Relaxed structures from a DFT study of Co substituting for Ru at the coincidence interface of RuAl(110) with N-terminated TiN(111)

They can include metastable forms and reference structures, such as a clean host or a free molecule. Learned potentials proposed many of the starting structures, and made any amorphous part.

A periodic cell (Al78CoN84Ru77Ti63, net moment 1.8 μB), relaxed in r2SCAN with the first 68 atoms held:
303
Lattice="-2.9827 8.4365 0 -17.8964 -4.2182 0 0.0428 -0.6317 20.9972" pbc="T T T"
Ti -6.276 -0.769 17.341
Ti -1.321 0.802 17.264
Ti -15.205 1.019 17.34
Ti -4.257 1.421 17.283
Ti -18.213 1.636 17.342
Ti -11.225 5.445 17.327
Ti -3.301 6.458 17.33
Ti -16.229 -4.036 17.393
Ti -11.24 -2.417 17.398
Ti -17.233 -1.185 17.447
Ti -9.238 -0.168 17.371
Ti -12.188 0.432 17.402
Ti -7.21 2.055 17.411
Ti -16.2 3.789 17.416
Ti -5.223 4.242 17.444
Ti -8.235 4.855 17.353
Ti -6.272 7.06 17.384
Ti -14.247 -1.791 17.511
Ti -10.185 2.658 17.452
Ti -13.209 3.204 17.458
Ti -2.273 3.633 17.485
N -17.883 -4.485 18.329
N -19.894 1.172 18.316
N -3.921 3.05 18.325
N -17.866 3.3 18.32
N -6.909 3.782 18.322
N -18.877 -1.853 18.401
N -2.942 0.342 18.428
N -14.887 2.618 18.404
N -9.933 4.431 18.433
N -4.916 5.973 18.383
N -15.898 -2.361 18.492
N -10.828 -0.698 18.526
N -16.986 0.495 18.493
N -5.899 0.877 18.505
N -8.864 1.602 18.53
N -11.845 2.06 18.506
N -12.892 4.904 18.521
N -12.853 -2.908 18.565
N -7.933 -1.406 18.616
N -13.88 -0.031 18.613
N -7.905 6.545 18.618
Ru -12.301 -0.96 19.931
Ru -15.267 -0.964 19.99
Ru -9.402 -0.799 20.03
Ru -6.415 -0.804 19.986
Al -1.974 1.276 20.005
Ru -18.279 -0.886 20.083
Ru -3.489 -0.833 20.1
Al -13.861 1.266 20.127
Ru -9.4 3.31 20.069
Ru -12.399 3.364 20.076
Al -10.833 5.459 20.068
Al -16.813 -3.007 20.161
Al -10.811 -3.02 20.215
Al -19.839 1.221 20.199
Al -16.813 1.253 20.227
Al -10.934 1.277 20.153
Al -7.927 1.266 20.227
Al -4.974 1.277 20.187
Ru -18.278 3.332 20.22
Ru -3.528 3.348 20.229
Ru -15.349 3.351 20.187
Ru -6.46 3.392 20.171
Al -7.901 5.463 20.235
Al -4.966 5.511 20.235
Ru -3.383 7.598 20.181
Al -13.825 -3.034 20.267
Ru -18.411 -2.356 1.167
Ru -15.41 -2.358 1.218
Ru -12.381 -2.333 1.229
Al -16.874 -0.253 1.245
Al -13.907 -0.257 1.245
Ru -15.363 1.836 1.181
Ru -12.412 1.837 1.159
Ru -9.447 1.837 1.209
Ru -18.371 1.867 1.206
Ru -6.458 1.867 1.219
Ru -3.456 1.895 1.181
Al -13.863 3.975 1.246
Al -10.918 3.969 1.208
Ru -12.383 6.116 1.186
Ru -9.46 6.098 1.157
Ru -6.479 6.094 1.248
Ru -3.478 6.082 1.212
Al -10.928 -0.242 1.265
Al -7.912 -0.237 1.28
Al -4.965 -0.229 1.274
Al -2.027 -0.239 1.26
Al -19.9 3.971 1.307
Al -16.861 3.974 1.318
Al -7.978 3.974 1.278
Al -4.989 3.987 1.348
Al -1.933 3.985 1.266
Al -16.914 -2.354 3.326
Al -13.897 -2.354 3.34
Al -10.894 -2.352 3.338
Ru -15.401 -0.245 3.338
Ru -12.412 -0.243 3.344
Al -19.869 1.874 3.34
Al -16.88 1.87 3.326
Al -13.897 1.863 3.323
Al -10.932 1.863 3.33
Al -7.935 1.867 3.342
Al -4.945 1.874 3.34
Al -1.987 1.871 3.329
Ru -12.401 3.972 3.324
Ru -9.449 3.974 3.336
Al -10.915 6.087 3.332
Al -7.97 6.084 3.338
Al -4.96 6.084 3.344
Ru -18.377 -0.242 3.352
Ru -9.423 -0.242 3.361
Ru -6.444 -0.238 3.357
Ru -3.476 -0.236 3.36
Ru -18.378 3.982 3.368
Ru -15.372 3.975 3.353
Ru -6.466 3.974 3.379
Ru -3.454 3.976 3.37
Ru -3.488 8.201 3.358
Ru -15.397 -2.353 5.431
Ru -12.392 -2.352 5.443
Ru -18.401 -2.348 5.449
Ru -15.4 1.871 5.446
Ru -12.422 1.875 5.436
Ru -9.413 1.877 5.428
Ru -6.453 6.09 5.441
Ru -9.422 -2.352 5.451
Al -16.895 -0.242 5.472
Al -13.907 -0.242 5.455
Al -10.917 -0.234 5.458
Al -7.916 -0.235 5.473
Al -4.966 -0.24 5.48
Al -2.002 -0.237 5.47
Ru -18.374 1.873 5.459
Ru -6.435 1.878 5.469
Ru -3.479 1.876 5.479
Al -19.877 3.981 5.458
Al -16.862 3.983 5.473
Al -13.89 3.977 5.477
Al -10.936 3.978 5.47
Al -7.947 3.986 5.466
Al -4.946 3.984 5.474
Al -1.978 3.982 5.479
Ru -9.439 6.09 5.465
Ru -3.466 6.09 5.455
Al -16.911 -2.348 7.484
Al -13.876 -2.341 7.492
Al -10.88 -2.344 7.541
Al -13.949 1.867 7.533
Al -10.887 1.868 7.46
Al -7.906 1.877 7.534
Al -7.958 6.084 7.527
Al -4.946 6.085 7.533
Ru -3.503 -0.277 7.625
Ru -0.51 -0.262 7.57
Ru -18.411 -0.213 7.618
Ru -15.405 -0.237 7.59
Ru -12.407 -0.228 7.583
Ru -9.401 -0.245 7.561
Al -19.865 1.881 7.553
Al -16.903 1.879 7.553
Al -4.962 1.873 7.596
Al -2.014 1.865 7.554
Ru -18.364 3.984 7.581
Ru -15.369 3.984 7.63
Ru -12.421 3.964 7.638
Ru -9.417 3.999 7.605
Ru -6.429 4.005 7.591
Ru -3.463 4.003 7.638
Al -10.926 6.081 7.554
Ru -6.426 -0.259 7.668
Al -10.884 -0.268 9.549
Al -19.904 4.025 9.531
Ru -18.383 -2.363 9.612
Ru -12.459 -2.377 9.615
Ru -15.451 -2.337 9.58
Al -16.919 -0.262 9.567
Al -7.947 -0.257 9.586
Al -13.896 -0.22 9.595
Al -2.03 -0.199 9.58
Ru -9.38 1.837 9.634
Ru -12.312 1.881 9.57
Al -4.897 3.924 9.639
Al -16.919 4.007 9.639
Al -10.859 3.972 9.621
Al -7.894 3.957 9.576
Ru -9.407 -2.365 9.736
Al -5.007 -0.273 9.747
Ru -3.438 1.84 9.719
Ru -15.456 1.882 9.712
Ru -6.434 1.896 9.73
Al -1.974 3.938 9.67
Ru -18.46 1.955 9.805
Al -13.879 3.943 9.8
Co -9.432 6.017 9.792
Ru -6.389 6.019 9.759
Ru -3.526 6.158 9.865
N -7.944 -1.344 11.196
N -0.012 -0.318 11.226
N -1.962 5.24 11.18
N -7.95 6.61 11.161
N -2.964 0.297 11.268
N -16.756 0.492 11.303
N -3.998 3.143 11.291
N -17.842 3.35 11.305
N -6.983 3.601 11.271
N -9.946 4.333 11.288
N -5.002 5.897 11.274
N -18.854 -1.629 11.392
N -10.915 -0.785 11.388
N -5.91 0.783 11.367
N -14.864 2.838 11.4
N -12.904 4.856 11.374
N -12.868 -2.973 11.467
N -15.878 -2.315 11.477
N -13.845 -0.188 11.48
N -8.925 1.416 11.473
N -11.92 2.149 11.475
Ti -10.614 0.958 12.346
Ti -13.57 1.569 12.311
Ti -2.636 2.002 12.338
Ti -16.51 2.171 12.349
Ti -19.497 2.779 12.284
Ti -14.527 -3.412 12.401
Ti -17.541 -2.802 12.385
Ti -9.565 -1.858 12.426
Ti -7.601 0.35 12.449
Ti -5.654 2.552 12.353
Ti -8.641 3.157 12.38
Ti -3.658 4.772 12.401
Ti -6.615 5.372 12.403
Ti -9.561 5.985 12.406
Ti -4.612 7.62 12.395
Ti -12.537 -1.258 12.459
Ti -15.526 -0.649 12.454
Ti -4.626 -0.239 12.467
Ti -18.537 -0.032 12.458
Ti -11.591 3.783 12.513
Ti -14.527 4.396 12.545
N -1.317 0.842 13.639
N -18.195 1.663 13.63
N -2.298 3.658 13.648
N -5.282 4.231 13.636
N -8.253 4.835 13.64
N -3.288 6.456 13.607
N -6.279 7.033 13.635
N -16.224 -4.015 13.67
N -14.209 -1.807 13.742
N -17.199 -1.176 13.691
N -6.279 -0.798 13.678
N -9.251 -0.19 13.719
N -12.219 0.423 13.736
N -15.201 1.044 13.697
N -4.287 1.441 13.656
N -7.264 2.02 13.683
N -10.237 2.622 13.714
N -13.211 3.222 13.746
N -16.205 3.836 13.736
N -11.228 5.462 13.69
N -11.219 -2.38 13.751
Ti -17.867 -4.544 14.816
Ti -2.97 0.263 14.842
Ti -15.882 -2.306 14.933
Ti -18.879 -1.71 14.868
Ti -7.902 -1.328 14.907
Ti -10.863 -0.724 14.93
Ti -13.873 -0.134 14.935
Ti -16.87 0.492 14.898
Ti -5.949 0.877 14.892
Ti -19.863 1.118 14.86
Ti -8.914 1.495 14.932
Ti -11.901 2.093 14.937
Ti -14.86 2.695 14.931
Ti -3.941 3.109 14.859
Ti -17.858 3.294 14.863
Ti -6.928 3.706 14.867
Ti -9.898 4.332 14.903
Ti -4.982 5.927 14.866
Ti -7.941 6.529 14.879
Ti -12.89 -2.905 14.979
Ti -12.878 4.94 14.959
N -1.644 -0.853 16.046
N -14.535 -3.434 16.127
N -17.536 -2.851 16.061
N -4.616 -0.26 16.102
N -18.538 -0.059 16.099
N -7.591 0.37 16.146
N -13.547 1.544 16.149
N -2.631 1.978 16.053
N -16.543 2.163 16.105
N -5.606 2.581 16.081
N -19.531 2.793 16.051
N -8.582 3.186 16.114
N -11.557 3.763 16.139
N -3.621 4.778 16.056
N -6.596 5.396 16.077
N -9.565 5.999 16.11
N -9.567 -1.831 16.155
N -12.556 -1.249 16.19
N -15.546 -0.675 16.166
N -10.564 0.975 16.159
N -14.53 4.359 16.159

A periodic cell (Al78CoN84Ru77Ti63, net moment 0.7 μB), relaxed in r2SCAN with the first 68 atoms held:
303
Lattice="-2.9827 8.4365 0 -17.8964 -4.2182 0 0.0428 -0.6317 20.9972" pbc="T T T"
Ti -6.276 -0.769 17.341
Ti -1.321 0.802 17.264
Ti -15.205 1.019 17.34
Ti -4.257 1.421 17.283
Ti -18.213 1.636 17.342
Ti -11.225 5.445 17.327
Ti -3.301 6.458 17.33
Ti -16.229 -4.036 17.393
Ti -11.24 -2.417 17.398
Ti -17.233 -1.185 17.447
Ti -9.238 -0.168 17.371
Ti -12.188 0.432 17.402
Ti -7.21 2.055 17.411
Ti -16.2 3.789 17.416
Ti -5.223 4.242 17.444
Ti -8.235 4.855 17.353
Ti -6.272 7.06 17.384
Ti -14.247 -1.791 17.511
Ti -10.185 2.658 17.452
Ti -13.209 3.204 17.458
Ti -2.273 3.633 17.485
N -17.883 -4.485 18.329
N -19.894 1.172 18.316
N -3.921 3.05 18.325
N -17.866 3.3 18.32
N -6.909 3.782 18.322
N -18.877 -1.853 18.401
N -2.942 0.342 18.428
N -14.887 2.618 18.404
N -9.933 4.431 18.433
N -4.916 5.973 18.383
N -15.898 -2.361 18.492
N -10.828 -0.698 18.526
N -16.986 0.495 18.493
N -5.899 0.877 18.505
N -8.864 1.602 18.53
N -11.845 2.06 18.506
N -12.892 4.904 18.521
N -12.853 -2.908 18.565
N -7.933 -1.406 18.616
N -13.88 -0.031 18.613
N -7.905 6.545 18.618
Ru -12.301 -0.96 19.931
Ru -15.267 -0.964 19.99
Ru -9.402 -0.799 20.03
Ru -6.415 -0.804 19.986
Al -1.974 1.276 20.005
Ru -18.279 -0.886 20.083
Ru -3.489 -0.833 20.1
Al -13.861 1.266 20.127
Ru -9.4 3.31 20.069
Ru -12.399 3.364 20.076
Al -10.833 5.459 20.068
Al -16.813 -3.007 20.161
Al -10.811 -3.02 20.215
Al -19.839 1.221 20.199
Al -16.813 1.253 20.227
Al -10.934 1.277 20.153
Al -7.927 1.266 20.227
Al -4.974 1.277 20.187
Ru -18.278 3.332 20.22
Ru -3.528 3.348 20.229
Ru -15.349 3.351 20.187
Ru -6.46 3.392 20.171
Al -7.901 5.463 20.235
Al -4.966 5.511 20.235
Ru -3.383 7.598 20.181
Al -13.825 -3.034 20.267
Ru -18.411 -2.359 1.168
Ru -15.411 -2.361 1.22
Ru -12.383 -2.337 1.229
Al -16.875 -0.256 1.246
Al -13.909 -0.261 1.246
Ru -15.364 1.833 1.182
Ru -12.413 1.832 1.157
Ru -9.448 1.833 1.209
Ru -18.371 1.864 1.208
Ru -6.459 1.863 1.22
Ru -3.457 1.893 1.182
Al -13.863 3.971 1.247
Al -10.921 3.964 1.207
Ru -12.384 6.111 1.183
Ru -9.461 6.095 1.155
Ru -6.479 6.093 1.248
Ru -3.479 6.08 1.213
Al -10.93 -0.246 1.265
Al -7.913 -0.24 1.278
Al -4.966 -0.231 1.273
Al -2.027 -0.241 1.26
Al -19.9 3.968 1.309
Al -16.863 3.971 1.319
Al -7.978 3.971 1.275
Al -4.989 3.985 1.348
Al -1.934 3.983 1.268
Al -16.914 -2.36 3.329
Al -13.896 -2.361 3.344
Al -10.897 -2.36 3.335
Ru -15.402 -0.254 3.34
Ru -12.414 -0.251 3.342
Al -19.87 1.868 3.343
Al -16.879 1.862 3.331
Al -13.899 1.854 3.322
Al -10.935 1.853 3.329
Al -7.939 1.859 3.345
Al -4.947 1.869 3.342
Al -1.989 1.866 3.331
Ru -12.404 3.962 3.324
Ru -9.449 3.966 3.33
Al -10.918 6.078 3.325
Al -7.971 6.079 3.334
Al -4.963 6.079 3.347
Ru -9.425 -0.251 3.358
Ru -18.378 -0.248 3.354
Ru -6.447 -0.244 3.353
Ru -3.478 -0.241 3.358
Ru -18.378 3.975 3.372
Ru -15.374 3.966 3.352
Ru -6.469 3.967 3.378
Ru -3.457 3.971 3.372
Ru -3.489 8.194 3.359
Ru -15.396 -2.365 5.434
Ru -12.388 -2.37 5.444
Ru -9.422 -2.377 5.448
Ru -12.427 1.869 5.443
Ru -9.425 1.866 5.429
Ru -9.446 6.074 5.449
Ru -6.461 6.08 5.444
Ru -18.403 -2.355 5.451
Al -16.894 -0.251 5.476
Al -13.906 -0.259 5.458
Al -10.92 -0.25 5.452
Al -7.921 -0.246 5.469
Al -4.971 -0.249 5.475
Al -2.003 -0.246 5.467
Ru -18.376 1.863 5.463
Ru -15.391 1.861 5.453
Ru -6.438 1.865 5.471
Ru -3.48 1.867 5.482
Al -19.879 3.972 5.463
Al -16.858 3.969 5.477
Al -13.888 3.964 5.476
Al -10.941 3.96 5.461
Al -7.955 3.971 5.463
Al -4.952 3.975 5.476
Al -1.982 3.974 5.483
Ru -3.47 6.081 5.457
Al -16.914 -2.359 7.485
Al -13.868 -2.361 7.496
Al -10.864 -2.38 7.535
Al -13.93 1.857 7.537
Al -10.91 1.856 7.456
Al -7.915 1.859 7.526
Al -10.927 6.054 7.527
Al -7.98 6.068 7.522
Al -4.956 6.075 7.536
Ru -15.401 -0.251 7.595
Ru -12.403 -0.251 7.58
Ru -9.411 -0.269 7.553
Ru -6.429 -0.265 7.646
Ru -3.502 -0.282 7.617
Ru -0.517 -0.272 7.574
Ru -18.414 -0.221 7.622
Al -19.868 1.872 7.555
Al -16.898 1.868 7.554
Al -4.968 1.865 7.594
Al -2.019 1.859 7.557
Co -12.425 3.943 7.596
Ru -18.361 3.972 7.585
Ru -15.334 3.967 7.633
Ru -9.456 3.966 7.581
Ru -6.443 3.997 7.594
Ru -3.471 3.998 7.645
Ru -12.316 1.872 9.547
Al -19.906 4.014 9.53
Ru -18.386 -2.377 9.612
Ru -12.444 -2.404 9.62
Ru -15.454 -2.349 9.578
Al -16.92 -0.275 9.568
Al -10.881 -0.312 9.56
Al -7.953 -0.271 9.56
Al -13.886 -0.24 9.596
Al -2.051 -0.219 9.583
Ru -9.392 1.81 9.625
Al -10.899 3.923 9.598
Al -7.928 3.931 9.567
Al -4.91 3.92 9.643
Al -16.913 3.988 9.634
Ru -9.388 -2.441 9.66
Al -5.017 -0.263 9.727
Ru -3.444 1.834 9.722
Ru -15.452 1.868 9.712
Ru -6.445 1.89 9.725
Al -1.977 3.929 9.676
Ru -18.466 1.944 9.809
Al -13.844 3.908 9.769
Ru -9.439 5.998 9.806
Ru -6.442 5.994 9.765
Ru -3.542 6.157 9.862
N -7.935 -1.335 11.185
N -0.007 -0.315 11.228
N -1.965 5.24 11.182
N -7.915 6.616 11.174
N -2.95 0.301 11.276
N -16.754 0.497 11.296
N -3.998 3.146 11.29
N -17.841 3.351 11.303
N -6.979 3.607 11.262
N -9.946 4.33 11.283
N -5.015 5.908 11.267
N -18.853 -1.624 11.388
N -10.931 -0.76 11.414
N -5.911 0.776 11.363
N -14.865 2.842 11.394
N -12.9 4.871 11.37
N -12.878 -2.957 11.468
N -15.875 -2.309 11.475
N -13.848 -0.179 11.48
N -8.933 1.429 11.473
N -11.924 2.165 11.469
Ti -10.621 0.972 12.346
Ti -13.568 1.579 12.303
Ti -2.633 2.003 12.338
Ti -16.508 2.177 12.348
Ti -5.659 2.549 12.343
Ti -19.492 2.782 12.288
Ti -14.529 -3.41 12.405
Ti -17.54 -2.798 12.382
Ti -9.57 -1.848 12.402
Ti -7.609 0.353 12.439
Ti -8.634 3.157 12.382
Ti -3.653 4.775 12.394
Ti -6.603 5.375 12.426
Ti -9.568 5.978 12.45
Ti -4.603 7.626 12.398
Ti -12.543 -1.246 12.469
Ti -15.528 -0.644 12.454
Ti -4.619 -0.236 12.466
Ti -18.536 -0.028 12.455
Ti -11.583 3.79 12.516
Ti -14.52 4.41 12.519
N -1.315 0.847 13.639
N -18.193 1.665 13.629
N -2.296 3.661 13.646
N -5.279 4.232 13.635
N -8.252 4.838 13.649
N -3.288 6.457 13.606
N -6.277 7.037 13.64
N -16.224 -4.012 13.669
N -11.219 -2.375 13.747
N -14.211 -1.803 13.744
N -17.198 -1.173 13.69
N -6.277 -0.793 13.684
N -9.25 -0.187 13.714
N -12.223 0.432 13.738
N -15.202 1.049 13.696
N -4.286 1.443 13.655
N -7.261 2.024 13.679
N -10.237 2.629 13.713
N -13.213 3.231 13.741
N -16.203 3.84 13.734
N -11.228 5.468 13.691
Ti -17.867 -4.542 14.817
Ti -2.97 0.264 14.841
Ti -15.882 -2.303 14.933
Ti -18.879 -1.708 14.867
Ti -7.905 -1.324 14.906
Ti -10.86 -0.72 14.929
Ti -13.876 -0.129 14.938
Ti -16.871 0.497 14.897
Ti -5.947 0.88 14.888
Ti -19.866 1.121 14.858
Ti -8.914 1.5 14.926
Ti -11.902 2.097 14.938
Ti -14.861 2.701 14.926
Ti -3.942 3.112 14.857
Ti -17.859 3.295 14.863
Ti -6.929 3.711 14.868
Ti -9.895 4.33 14.907
Ti -4.982 5.931 14.866
Ti -7.938 6.532 14.887
Ti -12.892 -2.903 14.979
Ti -12.876 4.947 14.953
N -1.643 -0.851 16.046
N -14.534 -3.432 16.127
N -17.537 -2.848 16.061
N -4.617 -0.257 16.103
N -18.538 -0.057 16.099
N -7.591 0.372 16.145
N -13.548 1.548 16.148
N -2.632 1.98 16.052
N -16.542 2.166 16.105
N -5.606 2.581 16.08
N -19.53 2.795 16.052
N -8.582 3.185 16.115
N -11.557 3.765 16.139
N -3.621 4.779 16.056
N -6.594 5.397 16.08
N -9.566 6.002 16.111
N -9.567 -1.828 16.154
N -12.555 -1.248 16.189
N -15.547 -0.674 16.166
N -10.564 0.978 16.159
N -14.529 4.363 16.155

A periodic cell (Al78CoN84Ru77Ti63, net moment 1.6 μB), relaxed in r2SCAN with the first 68 atoms held:
303
Lattice="-2.9827 8.4365 0 -17.8964 -4.2182 0 0.0428 -0.6317 20.9972" pbc="T T T"
Ti -6.276 -0.769 17.341
Ti -1.321 0.802 17.264
Ti -15.205 1.019 17.34
Ti -4.257 1.421 17.283
Ti -18.213 1.636 17.342
Ti -11.225 5.445 17.327
Ti -3.301 6.458 17.33
Ti -16.229 -4.036 17.393
Ti -11.24 -2.417 17.398
Ti -17.233 -1.185 17.447
Ti -9.238 -0.168 17.371
Ti -12.188 0.432 17.402
Ti -7.21 2.055 17.411
Ti -16.2 3.789 17.416
Ti -5.223 4.242 17.444
Ti -8.235 4.855 17.353
Ti -6.272 7.06 17.384
Ti -14.247 -1.791 17.511
Ti -10.185 2.658 17.452
Ti -13.209 3.204 17.458
Ti -2.273 3.633 17.485
N -17.883 -4.485 18.329
N -19.894 1.172 18.316
N -3.921 3.05 18.325
N -17.866 3.3 18.32
N -6.909 3.782 18.322
N -18.877 -1.853 18.401
N -2.942 0.342 18.428
N -14.887 2.618 18.404
N -9.933 4.431 18.433
N -4.916 5.973 18.383
N -15.898 -2.361 18.492
N -10.828 -0.698 18.526
N -16.986 0.495 18.493
N -5.899 0.877 18.505
N -8.864 1.602 18.53
N -11.845 2.06 18.506
N -12.892 4.904 18.521
N -12.853 -2.908 18.565
N -7.933 -1.406 18.616
N -13.88 -0.031 18.613
N -7.905 6.545 18.618
Ru -12.301 -0.96 19.931
Ru -15.267 -0.964 19.99
Ru -9.402 -0.799 20.03
Ru -6.415 -0.804 19.986
Al -1.974 1.276 20.005
Ru -18.279 -0.886 20.083
Ru -3.489 -0.833 20.1
Al -13.861 1.266 20.127
Ru -9.4 3.31 20.069
Ru -12.399 3.364 20.076
Al -10.833 5.459 20.068
Al -16.813 -3.007 20.161
Al -10.811 -3.02 20.215
Al -19.839 1.221 20.199
Al -16.813 1.253 20.227
Al -10.934 1.277 20.153
Al -7.927 1.266 20.227
Al -4.974 1.277 20.187
Ru -18.278 3.332 20.22
Ru -3.528 3.348 20.229
Ru -15.349 3.351 20.187
Ru -6.46 3.392 20.171
Al -7.901 5.463 20.235
Al -4.966 5.511 20.235
Ru -3.383 7.598 20.181
Al -13.825 -3.034 20.267
Ru -18.413 -2.353 1.166
Ru -15.411 -2.357 1.218
Ru -12.382 -2.333 1.228
Al -16.875 -0.251 1.248
Al -13.91 -0.257 1.246
Ru -15.366 1.836 1.183
Ru -12.413 1.836 1.158
Ru -9.448 1.837 1.208
Ru -18.373 1.868 1.208
Ru -6.46 1.868 1.219
Ru -3.457 1.898 1.18
Al -13.866 3.974 1.246
Al -10.92 3.969 1.207
Ru -12.385 6.114 1.185
Ru -9.462 6.099 1.155
Ru -6.48 6.097 1.247
Ru -3.479 6.087 1.213
Al -10.931 -0.242 1.263
Al -7.913 -0.237 1.276
Al -4.966 -0.226 1.271
Al -2.028 -0.236 1.259
Al -19.9 3.974 1.309
Al -16.864 3.975 1.319
Al -7.979 3.975 1.275
Al -4.989 3.99 1.347
Al -1.935 3.988 1.267
Al -13.898 -2.353 3.341
Al -10.9 -2.354 3.337
Al -16.918 -2.349 3.324
Ru -15.403 -0.245 3.34
Ru -12.413 -0.244 3.343
Al -19.87 1.88 3.348
Al -16.887 1.871 3.333
Al -13.904 1.861 3.32
Al -10.932 1.862 3.326
Al -7.936 1.868 3.342
Al -4.948 1.879 3.338
Al -1.991 1.877 3.328
Ru -12.406 3.969 3.32
Ru -9.449 3.975 3.331
Al -10.918 6.085 3.326
Al -7.969 6.087 3.332
Al -4.965 6.09 3.344
Ru -18.383 -0.236 3.353
Ru -9.425 -0.244 3.357
Ru -6.448 -0.237 3.352
Ru -3.479 -0.23 3.357
Ru -18.38 3.985 3.371
Ru -15.376 3.973 3.354
Ru -6.468 3.977 3.376
Ru -3.457 3.983 3.371
Ru -3.491 8.206 3.356
Ru -12.396 -2.356 5.447
Ru -9.425 -2.356 5.444
Ru -18.407 -2.335 5.443
Ru -15.402 -2.347 5.425
Ru -12.426 1.87 5.427
Ru -9.418 1.875 5.426
Ru -9.439 6.088 5.448
Ru -6.46 6.098 5.443
Al -16.897 -0.233 5.471
Al -13.91 -0.245 5.457
Al -10.919 -0.239 5.453
Al -7.918 -0.235 5.468
Al -4.971 -0.233 5.471
Al -2.004 -0.226 5.466
Ru -18.379 1.881 5.48
Ru -15.404 1.872 5.451
Ru -6.436 1.879 5.47
Ru -3.484 1.885 5.477
Al -19.888 3.987 5.456
Al -16.863 3.982 5.477
Al -13.898 3.974 5.476
Al -10.937 3.973 5.46
Al -7.948 3.985 5.461
Al -4.953 3.992 5.475
Al -1.987 3.996 5.484
Ru -3.477 6.099 5.457
Al -10.874 -2.357 7.542
Al -16.912 -2.333 7.475
Al -13.886 -2.348 7.493
Al -13.938 1.857 7.523
Al -10.896 1.86 7.456
Al -7.906 1.877 7.527
Al -2.029 1.883 7.547
Al -10.919 6.077 7.528
Al -7.973 6.088 7.524
Al -4.953 6.106 7.54
Ru -3.509 -0.261 7.609
Ru -18.413 -0.192 7.628
Ru -15.408 -0.233 7.59
Ru -12.401 -0.243 7.582
Ru -9.407 -0.249 7.554
Ru -6.427 -0.247 7.645
Ru -0.517 -0.236 7.57
Al -19.894 1.898 7.563
Al -16.902 1.882 7.584
Al -4.968 1.888 7.595
Ru -18.379 3.981 7.587
Ru -15.379 3.971 7.648
Ru -12.426 3.953 7.614
Ru -9.424 3.983 7.583
Ru -6.436 4.019 7.595
Ru -3.472 4.027 7.651
Al -19.926 4.067 9.532
Ru -12.465 -2.402 9.613
Ru -18.402 -2.316 9.595
Ru -15.466 -2.336 9.574
Al -13.887 -0.259 9.582
Al -10.879 -0.301 9.561
Al -16.918 -0.231 9.575
Al -7.942 -0.245 9.565
Al -2.053 -0.181 9.565
Ru -9.382 1.823 9.628
Ru -12.312 1.864 9.568
Al -10.869 3.933 9.608
Al -16.952 3.958 9.648
Al -7.911 3.954 9.576
Ru -9.369 -2.39 9.699
Al -5.014 -0.237 9.726
Ru -15.377 1.867 9.723
Ru -6.439 1.912 9.728
Ru -3.444 1.86 9.719
Al -4.911 3.957 9.655
Al -1.991 3.984 9.669
Co -18.555 1.971 9.795
Al -13.855 3.944 9.791
Ru -9.43 6.018 9.811
Ru -6.44 6.034 9.766
Ru -3.543 6.221 9.881
N -7.937 -1.336 11.178
N -19.825 1.033 11.16
N -7.915 6.609 11.186
N -2.974 8.09 11.237
N -2.946 0.303 11.27
N -16.78 0.505 11.315
N -3.986 3.152 11.288
N -17.848 3.293 11.27
N -6.979 3.599 11.273
N -9.943 4.329 11.289
N -5.027 5.88 11.28
N -18.848 -1.645 11.398
N -10.928 -0.768 11.411
N -5.907 0.776 11.36
N -14.855 2.831 11.405
N -12.9 4.865 11.369
N -12.876 -2.976 11.462
N -15.869 -2.322 11.475
N -13.85 -0.169 11.467
N -8.93 1.421 11.475
N -11.927 2.157 11.475
Ti -10.621 0.964 12.344
Ti -13.564 1.568 12.34
Ti -2.625 1.999 12.339
Ti -5.65 2.548 12.345
Ti -19.477 2.767 12.311
Ti -14.528 -3.422 12.405
Ti -17.534 -2.809 12.377
Ti -9.572 -1.853 12.416
Ti -15.526 -0.648 12.439
Ti -7.606 0.35 12.445
Ti -16.506 2.169 12.374
Ti -8.631 3.149 12.387
Ti -3.633 4.775 12.384
Ti -6.599 5.368 12.43
Ti -4.595 7.613 12.376
Ti -12.544 -1.257 12.459
Ti -4.616 -0.241 12.467
Ti -18.51 -0.035 12.454
Ti -11.584 3.785 12.512
Ti -14.521 4.401 12.532
Ti -9.563 5.975 12.456
N -1.313 0.834 13.636
N -18.19 1.655 13.64
N -2.294 3.657 13.644
N -5.276 4.227 13.637
N -3.286 6.448 13.603
N -6.274 7.034 13.64
N -16.216 -4.021 13.665
N -11.221 -2.377 13.746
N -14.209 -1.806 13.738
N -17.197 -1.182 13.687
N -6.275 -0.796 13.685
N -9.249 -0.19 13.715
N -12.222 0.426 13.738
N -15.201 1.039 13.701
N -4.284 1.441 13.655
N -7.258 2.021 13.681
N -10.237 2.625 13.715
N -13.21 3.229 13.747
N -16.204 3.836 13.733
N -8.252 4.833 13.653
N -11.227 5.464 13.693
Ti -17.865 -4.549 14.814
Ti -2.968 0.26 14.84
Ti -15.886 -2.315 14.924
Ti -18.878 -1.713 14.869
Ti -7.903 -1.325 14.908
Ti -10.863 -0.721 14.926
Ti -13.878 -0.136 14.934
Ti -16.868 0.491 14.898
Ti -5.947 0.877 14.887
Ti -19.862 1.112 14.861
Ti -8.915 1.495 14.927
Ti -11.898 2.096 14.94
Ti -14.862 2.7 14.933
Ti -3.942 3.105 14.861
Ti -17.855 3.291 14.869
Ti -6.928 3.706 14.872
Ti -9.895 4.328 14.909
Ti -4.976 5.927 14.861
Ti -7.941 6.527 14.891
Ti -12.891 -2.909 14.975
Ti -12.876 4.943 14.954
N -1.642 -0.854 16.046
N -14.534 -3.435 16.126
N -17.535 -2.851 16.061
N -4.615 -0.259 16.103
N -18.537 -0.063 16.101
N -7.591 0.37 16.145
N -13.548 1.543 16.148
N -2.629 1.977 16.051
N -16.54 2.162 16.107
N -5.605 2.58 16.08
N -19.53 2.792 16.052
N -8.582 3.183 16.116
N -11.558 3.763 16.14
N -3.618 4.776 16.055
N -6.592 5.395 16.079
N -9.566 6 16.113
N -9.567 -1.829 16.154
N -12.556 -1.25 16.188
N -15.545 -0.678 16.165
N -10.564 0.976 16.16
N -14.529 4.362 16.158
